Computed values

polar orthorhombic (Pca21) ZrO2 with La on 6.25% of the cation sites and compensating vacancies on 1.56% of the O sites, (001)-oriented film at -1% epitaxial strain, biaxial, one Zr30La2O63 special quasirandom structure, uniform switching in which polar layers become spacers and vice versa
functional: r2SCAN+rVV10
remark: not checked against measurements
ferroelectric switching energy barrier: 39.7 meV per formula unit
E_reversed − E_initial (dopants fixed in place): 33.4 meV per formula unit
spontaneous polarization Ps (half the switched charge along c): 47.4 μC/cm2

polar o-HfO2 with 6.25% of the cations replaced by Sn, (111)-oriented film at 0% epitaxial strain, biaxial, one Hf30Sn2O64 special quasirandom structure, uniform switching in which polar layers become spacers and vice versa
functional: GGA-PBEsol
remark: not checked against measurements
ferroelectric switching energy barrier: 69.9 meV per formula unit
E_reversed − E_initial (dopants fixed in place): 0.0 meV per formula unit
spontaneous polarization Ps (half the switched charge along c): 52.9 μC/cm2

polar orthorhombic (Pca21) Hf0.5Zr0.5O2 with Sr on 6.25% of the cation sites and Ta on 12.5% of the cation sites, stress-free, one quasi-random Hf13Zr13Ta4Sr2O64 cell, uniform polarization reversal with oxygen crossing the cation planes, through Pbcm
functional: HSE06 on r2SCAN+rVV10 geometries
remark: not checked against measurements
ferroelectric switching energy barrier: 173.4 meV per formula unit

wurtzite Zn0.67Mg0.33O doped with La (4.17% of cation sites), charge-compensated by cation vacancies (2.08% of cation sites), stress-free, single Zn29Mg16La2O48 special quasirandom structure, collective polarization reversal through the hexagonal-BN-like intermediate
functional: GGA-PBEsol
remark: not checked against measurements
ferroelectric switching energy barrier: 46.0 meV per formula unit
E_reversed − E_initial (dopants fixed in place): 0.8 meV per formula unit
spontaneous polarization Ps (half the switched charge along c): 73.7 μC/cm2

wurtzite GaN with Ca on 8.33% of the cation sites and Sn on 8.33% of the cation sites, stress-free, one quasi-random Ga40Ca4Sn4N48 cell, uniform polarization reversal through the layered hexagonal structure
functional: r2SCAN+rVV10
remark: not checked against measurements
ferroelectric switching energy barrier: 388.8 meV per formula unit
E_reversed − E_initial (dopants fixed in place): 6.4 meV per formula unit
spontaneous polarization Ps (half the switched charge along c): 126.3 μC/cm2

o-Hf0.5Zr0.5O2 (Pca2₁, polar), (011)-oriented film at +2% epitaxial strain, biaxial, one Hf16Zr16O64 special quasirandom structure, uniform switching in which polar layers become spacers and vice versa
functional: r2SCAN+rVV10
remark: not checked against measurements
ferroelectric switching energy barrier: 62.6 meV per formula unit
spontaneous polarization Ps (half the switched charge along c): 48.3 μC/cm2
Ps (⊥ film plane): 33.5 μC/cm2

polar orthorhombic (Pca21) ZrO2 with Lu on 6.25% of the cation sites and compensating vacancies on 1.56% of the O sites, (001) film, εxx = εyy = 0%, single SQS cell (Zr30Lu2O63), lowest unconstrained switching pathway found, 32 f.u. switched
functional: GGA-PBEsol
remark: not checked against measurements
ferroelectric switching energy barrier: 28.5 meV per formula unit

polar orthorhombic (Pca21) Hf0.25Zr0.75O2 with Ga on 6.25% of the cation sites and compensating vacancies on 1.56% of the O sites, stress-free, one quasi-random Zr23Hf7Ga2O63 cell, uniform polarization reversal with the polar and spacer layers swapping roles
functional: r2SCAN+rVV10
remark: not checked against measurements
ferroelectric switching energy barrier: 35.3 meV per formula unit
E_reversed − E_initial (dopants fixed in place): 22.8 meV per formula unit
spontaneous polarization Ps (half the switched charge along c): 43.9 μC/cm2

polar orthorhombic ZrO2 (space group Pca2_1) with 6.25% of the cations replaced by Ge and 6.25% by Ti, zero stress, single Zr28Ge2Ti2O64 SQS, homogeneous polarization switching via Pbcm, O ions crossing the cation planes
functional: HSE06 on r2SCAN+rVV10 geometries
remark: not checked against measurements; the polar phase is strongly distorted
ferroelectric switching energy barrier: 176.5 meV per formula unit

polar orthorhombic (Pca21) Hf0.25Zr0.75O2 with Ba on 3.12% of the cation sites and compensating vacancies on 1.56% of the O sites, no applied stress, Zr24Hf7BaO63 quasirandom supercell (one configuration), homogeneous reversal via polar-spacer layer interchange
functional: r2SCAN+rVV10
remark: not checked against measurements
ferroelectric switching energy barrier: 60.0 meV per formula unit
E_reversed − E_initial (dopants fixed in place): 27.5 meV per formula unit
spontaneous polarization Ps (half the switched charge along c): 48.6 μC/cm2

polar o-HfO2 with 6.25% of the cations replaced by Ti, (001) layer under equibiaxial strain of 0%, one Hf30Ti2O64 special quasi-random cell, domain-wall-free switching through Pbcm with oxygen displaced across the cation layers
functional: r2SCAN+rVV10
remark: not checked against measurements
ferroelectric switching energy barrier: 155.2 meV per formula unit
E_reversed − E_initial (dopants fixed in place): 0.1 meV per formula unit
spontaneous polarization Ps (half the switched charge along c): 68.8 μC/cm2

polar orthorhombic (Pca21) Hf0.5Zr0.5O2 with Pr on 6.25% of the cation sites and compensating vacancies on 1.56% of the O sites, zero stress, single Hf15Zr15Pr2O63 SQS, homogeneous polarization switching via Pbcm, O ions crossing the cation planes
functional: DFT-LDA
remark: not checked against measurements
ferroelectric switching energy barrier: 135.8 meV per formula unit
E_reversed − E_initial (dopants fixed in place): 4.3 meV per formula unit
spontaneous polarization Ps (half the switched charge along c): 65.4 μC/cm2

polar orthorhombic Hf0.5Zr0.5O2 (space group Pca2_1) with 6.25% of the cations replaced by Zn and 6.25% by W, zero stress, one Hf14Zr14Zn2W2O64 SQS supercell, coherent switching path through the t-phase
functional: HSE06 on r2SCAN+rVV10 geometries
remark: not checked against measurements
ferroelectric switching energy barrier: 31.6 meV per formula unit

wurtzite GaN with 4.17% of the anions replaced by As, no applied stress, Ga48N46As2 supercell, polarization reversed uniformly by way of the layered hexagonal phase
functional: DFT-LDA
remark: not checked against measurements
ferroelectric switching energy barrier: 510.6 meV per formula unit
E_reversed − E_initial (dopants fixed in place): 0.0 meV per formula unit
spontaneous polarization Ps (half the switched charge along c): 133.1 μC/cm2

polar o-Hf0.5Zr0.5O2 with 12.5% of the cations replaced by Ce, (111) layer under equibiaxial strain of +2%, one Hf14Zr14Ce4O64 special quasi-random cell, domain-wall-free switching through Pbcm with oxygen displaced across the cation layers
functional: HSE06 on r2SCAN+rVV10 geometries
remark: not checked against measurements
ferroelectric switching energy barrier: 187.7 meV per formula unit

wurtzite GaN with Be on 4.17% of the cation sites and Sn on 4.17% of the cation sites, stress-free, one quasi-random Ga44Be2Sn2N48 cell, lowest unconstrained path found for polarization reversal in 48 formula units
functional: r2SCAN+rVV10
remark: not checked against measurements
ferroelectric switching energy barrier: 115.5 meV per formula unit